Calculated properties

Task: estimate the WC result for GdCo5 (P6/mmm) (remark: not the ground state).
Answer: density of states N(E) averaged over approximately EF ± 0.4 eV 1.502 states/eV per atom, DOS spin polarization near EF -63.48 % and largest atomic spin magnetic moment 6.774 μ_B

Q: What does GGA-PBE give for InGaAlAs3 (P3m1) (remark: doubtful: the gap is so narrow that the bands may be inverted)?
A: The average electron effective mass is 0.03 m₀.

Q: What does PBE+D3(BJ) give for a two-dimensional crystal of AlSb (R-3m) (layer count 3)?
A: The calculated bandgap is 0.00 eV.
Experiment gives bulk AlSb (phase not stated) a band gap of 1.6 eV (indirect, conduction minimum at X).

Q: What does MACE-MPA-0+D3(BJ) (machine-learned potential) give for SrCaPCl (P4/mmm)?
A: The K0 is 47 GPa.